DFT results

PBEsol + non-self-consistent spin-orbit coupling on rescaled r²SCAN geometries predicts that a substrate-free layer, 0.55 nm thick, parallel to the (001) plane of hafnium silicide (HfSi2) (Cmcm, No. 63) (number of atomic layers N = 3) has a Fermi-level DOS per atom of 0.523 states/(eV atom).
r²SCAN on HSE06 geometries predicts that a nearest-neighbor Ti_Al–Zr_Al pair in 2H-AlN (charge +1, spin 1/2, about Cs symmetry, nucleus: N with 3 Al at 1.88 to 1.93 Å, 1 Ti at 2.05 Å and 1 Zr at 2.87 Å, 2.05 Å from the atom with the most spin) (remark: in a test radical the isotropic part was over 25% off the all-electron value) has a ¹⁴N isotropic hyperfine coupling constant of -0.34 MHz and a dipolar hyperfine coupling T of ¹⁴N (A∥ = A_iso + 2T) of 1.83 MHz.
r2SCAN gives the point defect Fe_i in titanium silicide (TiSi2) (Cmcm, No. 63) a partial charge on iron from Bader analysis of -1.86 e, a μ(Fe) of 0 Bohr magnetons, a relaxation volume ΔV_rel of 14.4 Å3 and a d_min(Fe-Si) of 2.11 Å.
r²SCAN+rVV10 predicts that Mg_3 on α-cristobalite SiO2(101) with 4.9 F/nm² (most stable isomer lying flat on the surface) (remark: the flat form isn't level) has a r_min(Mg-Mg) within the cluster of 3.20 Å, a d_min(F_surf) of 3.52 Å, a cluster net charge from Bader analysis of 0.15 e, a Σm_Hirshfeld over the cluster atoms (spin only) of 0.0 Bohr magnetons and a binding energy of the cluster to the surface, relative to the free cluster in the same frozen geometry (positive if bound) of 0.30 eV.
rev-vdW-DF2 predicts that the reaction Cu(CH3CH(CH2)CH3)* → Cu(CH3C(CH2)CH3)* + H* on Al/Cu-terminated θ-CuAl2(101) has a transition-state C–H bond length for the bond being broken of 1.75 Å, a magnitude of the imaginary vibrational wavenumber at the saddle point, slab kept rigid of 581 cm^-1, a net atomic Bader charges summed over the adsorbate in the transition state of -1.50 e and an E_ZPE(TS) − E_ZPE(IS) of -0.15 eV.
RPBE gives carbon solute at the Σ5 (310)[001] coincidence-site-lattice symmetric tilt boundary in bcc tantalum (Γ = 1/1.04 atoms/nm²) (remark: only its sign in r2SCAN was checked against measurements; the cut leaves faces that lie above the crystal's plain ones) a change in ideal work of separation per segregant atom, Rice-Wang thermodynamic model, segregant at its most favourable site on either fracture surface (negative if embrittling) of 0.20 eV.
r2SCAN predicts that an O atom (bonded to 2 In and 1 Zn; 2.89 Å from the defect) at an O vacancy holding one H (charge +1; as H on metal; the missing O was bonded to 3 In and 1 Zn; nearest metals Zn at 1.9 Å, In at 2.1 Å, In at 2.2 Å, In at 2.8 Å and Zn at 3.0 Å) in amorphous mixed oxide of indium, gallium and zinc in the atomic proportions 5:1:3 (remark: not checked against measurements; a learned potential made the glass; without the cell's charged background, about 0.2 eV higher per unit of positive charge; with the core hole its sign may differ) has an initial-state O 1s core-level shift (CLS) from the mean O binding energy in the defect-free film of -0.14 eV and an O 1s binding energy shift in the initial-state approximation, relative to the same atom without the defect of 0.16 eV.
DD-PBE0 on HSE06 geometries predicts that a nearest-neighbor Ga_Mg–Li_Mg pair in magnesium oxide (MgO) (Fm-3m, No. 225) (charge +1, spin 1/2, about Cs symmetry, nucleus: Li with 6 O at 1.96 to 2.31 Å, part of the defect, 2.31 Å from the atom with the most spin) (remark: HSE06, which gave the structure, may spread the hole too far) has an isotropic HFCC of ⁷Li of -5.37 MHz, a dipolar HFCC A_dip of ⁷Li (A∥ = A_iso + 2A_dip) of 2.32 MHz, a ⁷Li quadrupolar coupling constant C_Q of -0.08 MHz and a site spin magnetisation (Voronoi-cell integration) of 0.001 electrons.
r²SCAN+rVV10 gives the etch step *ZnF + HCl(g) → *ZnF-Cl + H (on 1 F), where Cl is shared with Zn (HCl splitting its H-Cl bond) on fluorinated w-ZnO(0001) bearing 5.6 bridging F per nm² (one Zn whose initial neighbour distances are O 1.93, O 1.93, O 1.94, F 2.07 Å, in a 1.08 nm² cell) (remark: not checked against measurements; other bonds change too; the polar slab has an unscreened field) an energy of the same dissociation from the separated reactants to its lowest product found, which may be bonded otherwise than in the equation of -1.53 eV.
HSE06 predicts that interstitial carbon close to the interface of SiO2 with the (11-20) face of 4H-SiC (d = 0.7 Å into a-SiO2 (interface 2), coordination 1 C + 1 O for charge +2 and 1 O + 2 Si for charge -2) (remark: one site in one model; a metastable level; includes a wider rearrangement of the stack; this method missed its lab check) has an E_vert(+1 → 0) − E_V in 4H-SiC of 1.50 eV, an E_relax after vertical transition (+1 → 0) of 1.16 eV, an E_vert(0 → +1) − E_V in 4H-SiC of -0.04 eV, an E_relax after vertical transition (0 → +1) of 0.38 eV and a ΔQ (+1/0) of 1.7 amu^½ Å.
r2SCAN gives an H on metal at interstitial H (charge -1) in amorphous In-Ga-Zn oxide (In:Ga:Zn = 3:1:1) (remark: such values missed their lab check, which had only other elements; a learned potential made the glass; some sites aren't minima in HSE06; some sites include a lasting rearrangement of the glass; most sites probably have a lower form) an unsigned quadrupolar coupling C_Q of the ²H nucleus, average of 32 sites of 0.054 MHz, a min. absolute ²H QCC (C_Q, 32 sites) of 0.027 MHz, a maximum magnitude of the ²H quadrupolar coupling constant C_Q over 32 sites of 0.103 MHz, a ²H NQCC (C_Q) magnitude scatter (1σ, N = 32 sites) of 0.017 MHz, an average of abs(C_Q) for hydrogen-2 over the 14 sites where it is bound to 2 In of 0.045 MHz and a mean abs(C_Q) of ²H over 4 sites coordinated by 1 In and 1 Ga of 0.070 MHz.
r2SCAN gives N_O in amorphous Ga-Zn oxide (Ga:Zn = 5:1) (at the oxygen site bound to gallium at 1.81 and 1.92 Å and to zinc at 2.02 Å before defect formation) (remark: a learned potential made the glass; not checked against measurements, and a related check on crystals missed; the RPA puts such levels lower in energy; one site in one model) an E_CBM - E(-/+) of 1.24 eV.